Computed values

* one NH3 molecule on free-standing graphene with a six-atom hole (one ring), dissociated and chemisorbed: HSE06-D3(BJ) on r²SCAN+rVV10 geometries (remark: one such state, which may not be the lowest) size of the largest atomic moment that opposes the main one (in its PAW sphere) 0.55 μB, size of the largest atomic moment (in its PAW sphere) 0.55 μB